compound & space group & case & method & result \\
\hline
tetragonal BiLaO2Br2 & P4mm & - & rev-vdW-DF2 & median photon energy of the optical transitions 5.787 eV \\
SrYPt2P2 & P-3m1 & (11-20) surface, 8.2 Å film & HISS & near-Fermi-level density of states (DOS, window half-width ≈ 0.2 eV) 0.285 states/eV per atom \\